[PET-OMAD-S (machine-learned potential)] MgZn₃S₂Te₂ (Pm) (remark: without LO-TO splitting): ω_max(Γ) = 367 cm^-1